## Cd4HgS4Te in Imm2, (1 0 0) surface, 4.2 Å film
DFT (r2SCAN) results
ionisation energy: 5.54 eV

## BaFe2Se4 in I4/m, (101) surface, 8.6 Å film
TASK results
remark: not the ground state; doubtful
ionisation energy: 4.84 eV

## Sn2SSe3 in Pmn2_1, two-dimensional crystal, 1 layer
HSE06+D3 results
remark: doubtful
ionisation energy: 6.60 eV

## Hf2CN4 in P-3m1, (11-20) surface, 7.0 Å film
DFT-PBEsol results
ionisation energy: 5.05 eV

## RaPbTeO6 in P312, (11-20) surface, 5.5 Å film
HSE12s results
ionisation energy: 8.30 eV

## gamma-MnO2 in C2/m, (0 0 1) surface, 10.5 Å film
DFT (r2SCAN) results
remark: not the ground state
ionisation energy: 7.33 eV

## NbSe2I2, neutral point defect V_Se (site 1 of 2) in a sheet, 30-atom cell
hybrid DFT (HSE06) results
remark: doubtful
ionisation energy: 5.84 eV

## Ni4ZnO5 in Immm, (0 0 1) surface, 14.6 Å film
hybrid DFT (HSE06) results
remark: not the ground state
ionisation energy: 5.14 eV

## InTe in I4/mcm, (101) surface, 8.1 Å film
WC results
ionisation energy: 4.25 eV

## SrCuBiS3 in P2_1/m, (0 1 0) surface, 3.9 Å film
DFT-PBEsol results
ionisation energy: 4.53 eV

## Pb3SSe2 in P21/m, (010) surface, 8.5 Å film
TPSS results
ionisation energy: 4.60 eV

## RbNa4I5 in C2/m, (1 0 0) surface, 13.4 Å film
DFT (LDA) results
ionisation energy: 5.81 eV

## LaO2 in Amm2, (010) surface, 5.6 Å film
hybrid DFT (HSE06) results
ionisation energy: 5.75 eV

## SrInBF6 in P1, two-dimensional crystal, 1 layer
r²SCAN+rVV10 results
remark: doubtful
ionisation energy: 6.95 eV

## Sn2Ge2S3Se5 in Pm, two-dimensional crystal, 1 layer
PBEsol+D3(BJ) results
remark: doubtful
ionisation energy: 6.08 eV

## CsMgInAs2 in C2/m, (0 1 0) surface, 8.8 Å film
N12-SX results
ionisation energy: 3.77 eV

## Cs2Te3 in Cmc2_1, (1 1 0) surface, 20.6 Å film
DFT (r2SCAN) results
ionisation energy: 4.12 eV

## Hg2SeTe in P-4m2, (1 0 0) surface, 15.7 Å film
hybrid DFT (HSE06) results
ionisation energy: 5.36 eV

## Ca4AgCuN2 in Amm2, (0 1 0) surface, 3.5 Å film
optB88-vdW results
ionisation energy: 2.68 eV

## SnO2 in Pnma, (0 0 1) surface, 11.3 Å film
hybrid DFT (HSE06) results
ionisation energy: 9.32 eV
experiment: SnO2 (P42/mnm): ionisation energy 7.9 eV (valence band maximum relative to vacuum)

## PbSnS3 in Pnma, (010) surface, 3.9 Å film
DFT-PBEsol results
ionisation energy: 6.12 eV

## Bi3InSb2Te9 in Cm, two-dimensional crystal, 1 layer
r²SCAN+D3(BJ) results
remark: doubtful
ionisation energy: 5.34 eV

## Sn2GeSi in P2_1/m, (0 0 1) surface, 7.0 Å film, hydrogen-capped
PBEsol+D3(BJ) results
ionisation energy: 4.50 eV

## Tl5BiTe4 in C2/m, (1 0 0) surface, 9.6 Å film
DFT (LDA) results
ionisation energy: 4.06 eV